Simulation summary

| formula | system | functional | remark | shift in the silicon 2p core-electron binding energy from its mean inside the pristine 4H-SiC [eV] |
|---|---|---|---|---|
| SiO$_2$ layer on the 4H-SiC(11-20) surface | Si atom (bonded to 2 O at 1.62 to 1.68 Å, 1 C at 1.94 Å and 1 Si at 2.43 Å; 1.3 Å from the defect's centre; 0.6 Å into the amorphous SiO2 from the interface) at an O vacancy (charge 0; 0.6 Å into the amorphous SiO2 from the interface) in a stack | HSE06 ΔSCF | atoms' shifts narrowly missed their lab check; one small model of the interface; the frozen core made Si's shifts 12% too large in test molecules; includes this model's interface dipole | 0.87 |